First-principles data

calcium gallium oxide (Ca₂Ga₂O₅) (space group Ima2), C dopant on an O site (4-fold site), 1/20 substitution by PBEsol => substitution energy 8.19 eV
Ba-Sr-In-Sn compound Ba₂Sr₃In₅Sn (space group P6̄m2), neutral Sn antisite on the In site (10-fold site), 33-atom supercell by PBEsol => density of states within about 0.4 eV of the Fermi level 0.452 states/eV per atom
Ir-Co-Ni-Al compound IrCoNi₄Al₆ (space group Fmm2) by HSE06 => density of states within about 0.4 eV of the Fermi level 0.308 states/eV per atom
indium gallium aluminum nitride (InGa₄Al₂N₇) (space group Cm), neutral Ga antisite on the Al site (site 1 of 2), pure-element reservoirs, 42-atom supercell by PBEsol (remark: doubtful: it relaxed to a cell whose proportions differ from the given one's by over 8%) => defect formation energy 1.67 eV